Calculated properties

| compound | space group | case | functional | electronic density of states near the Fermi level (within about 0.2 eV) [states/eV per atom] |
|---|---|---|---|---|
| (11-20)-oriented Ti2RhC surface | R-3m, #166 | t_film = 5.9 Å | AM05 | 0.601 |